the gas-phase ligand exchange Ga(C2H5)F2 + Zn(C2H5)2 → Ga(C2H5)2F + Zn(C2H5)F | collision-limit rate theory on PW6B95-D3(BJ)//ωB97X-D3(BJ) (remark: not checked against measurements; no saddle was found, and the real rate may be far lower; the pair may be trapped as a complex) | upper limit to log₁₀ k at 100 °C (high-pressure limit, k in cm³ molecule⁻¹ s⁻¹) -9.6 | upper limit to log₁₀ k at 200 °C (high-pressure limit, k in cm³ molecule⁻¹ s⁻¹) -9.6 | upper limit to log₁₀ k at 300 °C (high-pressure limit, k in cm³ molecule⁻¹ s⁻¹) -9.6 | upper limit to log₁₀ k at 400 °C (high-pressure limit, k in cm³ molecule⁻¹ s⁻¹) -9.6
cubic gallium monoarsenide (GaAs) in F-43m, No. 216, Cu_Ga at the As core of the perfect 60° dislocation, Burgers vector 1/2⟨110⟩, line along ⟨110⟩, glide plane (111), core structure: glide set, with a 5/7 ring and a single period, one defect per 16.0 Å of line | HSE06 on r2SCAN geometries (remark: not checked against measurements) | lowest-formation-energy charge state in the dislocation core, EF at midgap 0.00 e | most stable charge state in the bulk with the Fermi level at mid-gap -2 e | charge transition level ε(+2/0) at the dislocation core, relative to the bulk VBM 0.29 eV | charge transition level ε(0/-2) at the dislocation core, relative to the bulk VBM 0.88 eV | ε(0/-1) − E_VBM in the bulk 0.12 eV | ε(-1/-2) − E_VBM in the bulk 0.49 eV
reaction Al(CH3)3* → Al(CH3)2* + CH3* on Al-terminated RuAl(100) precovered with 1.9 chd per nm², 1.61 nm² cell, chd: 1,3-cyclohexadiene | optB88-vdW//rev-vdW-DF2 (remark: the same calculation in rev-vdW-DF2 missed its lab check on clean surfaces' barriers) | Ea from the adsorbed reactant 0.83 eV | ETS − E(gas-phase reactant) -0.73 eV
wurtzite GaN in P63mc, B on Ga's site next to Sc on Ga's site, charge 0, Cs symmetry, local vibrational mode: the 2nd highest of 6 | r2SCAN (remark: may lie within the host's longitudinal optical band) | harmonic vibrational frequency shift on substituting ¹⁰B for the defect's ¹¹B 17.1 1/cm | isotopic shift in harmonic frequency on replacing ¹⁴N with ¹⁵N at a site 1.61 Å from the defect's B -3.5 1/cm